Calculated properties

When ScAlO3 perovskite(121) (Pnma) is calculated with band alignment in G0W0 (on r2SCAN's bands) (remark: about 0.5 eV less on a face of like energy), the IP (G0W0, most stable surface) is 9.02 eV and the E_vac − E_CBM (G0W0, most stable face) is 1.31 eV.